With mTASK, we obtain for a neutral aluminum antisite on the chromium site (Al_Cr) in manganese chromium aluminum selenide (Mn2Cr3AlSe8) [R-3m, no. 166] (28-atom simulation cell) a net spin magnetization integrated over the cell of 35 μB and a max. atomic spin moment ms of 4.564 μB.
With optB88-vdW, we obtain for a freestanding sheet of ZrPt2S2Se4 [Cm, no. 8] (4 monolayers) a directional harmonic mean hole mass ⟨1/mh*⟩⁻¹ of 2.403 m₀.
With TASK, we obtain for RuCo2PtSi2 [P4mm] a DOS within ~0.4 eV of EF of 0.602 states/eV per atom, a DOS spin polarization near EF of -17.05 % and a max. atomic spin moment ms of 1.088 μB.
With DFT-PBEsol, we obtain for a manganese substitutional on titanium (Mn_Ti) (3-fold site) in 413 MAX phase Ti4AlN3 (doped with 4.17% manganese) an a-axis lattice constant of 2.960 angstrom, a c of 23.17 angstrom, an average of the 3 shortest interatomic distances from the doping site of 2.004 angstrom and a relative change in volume per atom of -0.711 %.
Calculations on Ti2Ta2NbRu5 [P4/mmm] with MACE-MPA-0 (machine-learned potential) (remark: without LO-TO splitting) yield a highest phonon wavenumber at q = 0 (without LO–TO splitting) of 315 cm^-1.
Calculations on Cl substituting for O in Sr4IrO6 [R-3c] (8.33% Cl) with DFT-PBEsol yield a net spin magnetization integrated over the cell of 1 μB and a max. atomic spin moment ms of 0.337 μB.
Calculations on hafnium vanadium oxide (HfVO4) [Pmc2_1, no. 26] with PET-OMat-S (machine-learned potential) yield a shear modulus (VRH average) of 24.00 GPa, a Young's modulus (Voigt–Reuss–Hill average) of 65.28 GPa, a frequency of the highest optical mode at Γ in the computed cell of 937.9 cm^-1, a Poisson's ratio (Voigt–Reuss–Hill average) of 0.360, a polycrystalline longitudinal sound velocity of 5.012 km/s and a S-wave velocity of the polycrystalline material of 2.346 km/s.
Calculations on ZrNi4P2 [P42/mnm] with r²SCAN+rVV10 yield a DOS within ~0.4 eV of EF of 0.673 states/eV per atom.
Calculations on the (10-10) surface plane of HfN (hafnium nitride) [P6_3/mmc, no. 194] (10.8 Å thick layer) with HISS yield a work function Φ of 3.96 eV. In experiments on HfN (Fm-3m), the work function is 3.7 eV.
With DFT-PBEsol, we obtain for the Mg-Sc-Cu compound MgSc5Cu6 [Immm, no. 71] a DOS within ~0.4 eV of EF of 0.704 states/eV per atom.
Calculations on the (100) surface plane of La-Ni-Rh-Sn compound LaNiRhSn2 [P4/nmm, no. 129] (4.4 Å thick layer) with r²SCAN+rVV10 yield an E_surf of 1.28 J/m².
With PET-OMAD-S (machine-learned potential), we obtain for Sr8Cd2In2Sn3Si [Fmm2, no. 42] a cell volume per atom of 33.1 Å³/atom.